Pt4Ni4Ge5Si3 (space group Cm, No. 8), Fe substitutional on Ni (FeNi) (next to 3 Ge and 3 Si), 1 in every 8 substituted by HSE12s -> DOS near E_F (about ±0.4 eV) 0.220 states/eV per atom
dicalcium cuprate (Ca2CuO3) (space group Immm, No. 71), P substitutional on Cu (PCu), 1 in every 5 substituted by SOGGA -> DOS near E_F (about ±0.4 eV) 0.128 states/eV per atom